At the RPBE + transition-state theory with r2SCAN vibrations level, MoSi2 [I4/mmm] (off-stoichiometric, +0.2 at.% Mo) (remark: the same calculation in r2SCAN missed its lab check on diffusion in compounds; may not be converged with the cell's size; a lower path may exist) shows an Ea(Si, ⊥ c, 300 °C) for net transport, non-tracer of 1.31 eV, a common logarithm of the basal-plane net-transport diffusivity (not the tracer value) of silicon in cm²/s at 100 °C of -20.3, a common logarithm of the basal-plane net-transport diffusivity (not the tracer value) of silicon in cm²/s at 300 °C of -14.2 and a common logarithm of the basal-plane net-transport diffusivity (not the tracer value) of silicon in cm²/s at 400 °C of -12.5.